Computed values

Nb3NaK2O9 [P3m1], neutral Cu in an interstitial position, 30-atom cell, from the pure elements by PBEsol (remark: doubtful: it includes the strain energy of another functional's geometry) → energy of formation 2.64 eV